Computed values

Within HSE06 hybrid DFT, interstitial F next to interstitial H in monoclinic ZrO2 (space group P21/c) (charge +1, spin 1/2, about C1 symmetry, nucleus: Zr with 7 O at 2.06 to 2.33 Å and 1 F at 2.25 Å, 2.23 Å from the atom with the most spin) (remark: the isotropic part is numerically unsure by about 3 MHz; the isotropic part lacks core polarization) is found to have an a_iso(⁹¹Zr) of 3.92 MHz.